Calculated properties

- [Y(C2H3O2)(OH)(H2O)5]⁺ in aqueous solution, distorted dodecahedral, singlet, ligand bound by 2 carboxyl O; ligand, in any protonation state: acetate: ωB97M-V/SMD//B3LYP-D4 with no outer waters Y–O(carboxyl) Wiberg bond index 0.28, Y–hydroxido Wiberg BO 0.70, lowest Y–OH2 Wiberg bond index 0.28, maximum Y–OH₂ Wiberg bond index 0.30